Simulation summary

Crystal  Symmetry  System  Method  Remark  Cleavage energy E<sub>cl</sub> [J/m^2]
monoclinic Ga<sub>4</sub>SeS<sub>3</sub>  #12  two-dimensional (2D) nanosheet, 1 layer  PET-OMat-S+D3(BJ) (machine-learned potential)  -  0.29
alpha-As  -  two-dimensional (2D) nanosheet, 3 layers  r2SCAN+D3(BJ)  -  0.51
monoclinic Sn<sub>3</sub>ZrSe<sub>8</sub>  #10  two-dimensional (2D) nanosheet, 1 layer  r2SCAN+D3(BJ)  -  0.30
monoclinic PtZrSe<sub>2</sub>Te<sub>2</sub>  #8  two-dimensional (2D) nanosheet, 1 layer  r2SCAN+D3(BJ)  -  0.37
TiMo2S6  Cm  sheet, 1 layer  r2SCAN+rVV10  -  0.38
orthorhombic Pd<sub>2</sub>S<sub>3</sub>  #59  two-dimensional (2D) nanosheet, 1 layer  vdW-DF-cx  -  0.33
monoclinic ZrHf<sub>4</sub>STe<sub>9</sub>  #8  two-dimensional (2D) nanosheet, 1 layer  r2SCAN+D3(BJ)  -  0.34
HMnCl3  P-1  sheet, 1 layer  r2SCAN+rVV10  not the ground state  0.14
rhombohedral ThOHCl  #166  two-dimensional (2D) nanosheet, 1 layer  r2SCAN+D3(BJ)  -  0.24
monoclinic Ge<sub>2</sub>Sb<sub>4</sub>STe<sub>7</sub>  #6  two-dimensional (2D) nanosheet, 1 layer  rVV10  -  0.48
rhombohedral CdBr<sub>2</sub>  #166  two-dimensional (2D) nanosheet, 4 layers  HSE06+D3  -  0.15
Bi2Te3  R3m  sheet, 3 layers  PET-OMat-S+D3(BJ) (machine-learned potential)  -  0.39
As2O3  C2  sheet, 3 layers  PET-MAD-S 1.6+D3(BJ) (machine-learned potential)  -  0.23
monoclinic BiSb<sub>5</sub>Se<sub>6</sub>Te<sub>3</sub>  #8  two-dimensional (2D) nanosheet, 1 layer  rVV10  -  0.43
triclinic AgBSe<sub>2</sub>  #2  two-dimensional (2D) nanosheet, 2 layers  r2SCAN+D3(BJ)  -  0.24
ZrS3  P21/m  sheet, 2 layers  CHGNet 0.3.0+D3(BJ) (machine-learned potential)  -  0.45